1. LaZr₂CN₂ in P-3m1: DFT (r2SCAN) calculated band gap 0.00 eV
2. CuIn₁₁W₁₂O₄₈ in P1: hybrid DFT (HSE06) calculated band gap 1.65 eV